Simulation summary

[transition-state theory on optB88-vdW//r2SCAN+rVV10] amorphous SiO2 film surface with an areal OH density of 4.1/nm², reaction [C5H13O2Si]* + Ru(dmbd)(CO)3 → [C5H13O2Si]Ru(dmbd)(CO)2* + CO (Ru(dmbd)(CO)3 = tricarbonyl(2,3-dimethylbutadiene)ruthenium) at a full inhibitor layer of trimethoxy(propyl)silane (bound by Si(nPr)(OMe)3 + H* → SiC5H13O2* + CH4O; 2.8 per nm²), less one molecule per cell,, 1.45 nm² surface unit cell, gas-phase pressure of 10 Pa (remark: not checked against measurements; an unconfirmed saddle; one patch of a glass that a learned potential made; the slab has a lower form; with estimated vibrations): Arrhenius activation energy of the reaction from the adsorbed state (250 °C) = 2.02 eV, log10 of the rate constant of the reaction from the adsorbed state in s⁻¹ (250 °C) = -8.4, log10 of the reverse rate constant in s⁻¹ (250 °C) = 11.5, log10 of the reaction probability per collision (250 °C) = -16.5